Calculated properties

| crystal | space group | case | functional | result | expt. |
|---|---|---|---|---|---|
| C3Co2CuSc3 | Cccm | - | DFT (r2SCAN) | ΔHf -0.3 eV per atom | - |
| CuNaTe | P4/nmm | - | an optimally tuned hybrid (PBE-based, with a spin-orbit correction) | theoretical difference between the minimum direct gap and the fundamental gap with the optimally tuned hybrid functional 0.00 eV | - |
| AuBiNa2 | Cmcm | - | r2SCAN+rVV10 | volume 26 Å³ per atom | - |
| Ba(OH)Cl·2H2O | Amm2 | - | r2SCAN+rVV10 | volume 13 Å³ per atom | - |
| As3LaMg3 | R3m | - | DFT (r2SCAN) | total magnetic moment per atom 0.0 μ_B/atom | - |
| Na2S3Sn | C2/m | - | HSEsol | ΔHf -1.0 eV per atom | - |
| HMnO2 | Cm | - | r2SCAN+rVV10 | ΔHf -1.7 eV per atom | HMnO2 (monoclinic, P21/c): formation enthalpy = -577 kJ/mol, or -1.5 eV/atom (298 K) |
| Bi2O5Se | Cm | - | r2SCAN+rVV10 | ΔHf -1.2 eV per atom | Bi2O5Se (Aem2): formation enthalpy = -902.5 kJ/mol, or -1.169 eV/atom (polycrystal, 298.15 K, solution calorimetry) |
| CFe6Mn4 | Cmmm | - | DFT (r2SCAN) | volume 12 Å³ per atom | - |
| pyrite-type FeSe2 | - | - | hybrid DFT (HSE06) | theoretical min. direct gap 1.58 eV | - |
| NaSbSe2 | P4_122 | - | r2SCAN+rVV10 | volume 26 Å³ per atom | - |
| CoGeIrMn | F-43m | transition: Curie | PBE linear response, mean field | MFA Curie temperature from linear-response Jij 1127 K | - |